We ran r²SCAN on copper silicide (Cu5Si2) in Ibam and found that its atomic volume is 12.1 Å3/atom.
We ran r²SCAN on MnInO5As in C2/c and found that its atomic volume is 13.4 Å3/atom.
When SnGe5Si in P21 is calculated with r²SCAN, the atomic volume is 23.9 Å3/atom.
When lanthanum hafnium oxide (La2HfO4) in P63/mmc is calculated with r²SCAN, the atomic volume is 15.9 Å3/atom.
We ran r²SCAN on Fe3Rh intermetallic in Fm-3m and found that its atomic volume is 12.6 Å3/atom.
When yttrium rhenium iron boride (YReFe2B2) in R-3m is calculated with r²SCAN, the atomic volume is 12.4 Å3/atom.
When rubidium thallium indium oxide (Rb2TlInO4) in I-4 is calculated with r²SCAN, the atomic volume is 19.6 Å3/atom.
We ran r²SCAN on Li8RhS6 in R-3 and found that its atomic volume is 15.4 Å3/atom.